Computed values

PBEsol gives the point defect Ru$_{Al}$ in Al3 Ni2 (P$\bar{3}$m1) (aluminum site, Wyckoff 1a) (remark: it's magnetic in only some functionals) a local magnetic moment of the Ru defect atom, positive when parallel to the cell's total moment of 0.00 μB.
PBEsol predicts that Ru on Al's site in Ru2Al3 (I4/mmm) (the 4e Al site) (remark: it's magnetic in only some functionals) has a local magnetic moment of the Ru defect atom, positive when parallel to the cell's total moment of 0.00 μB.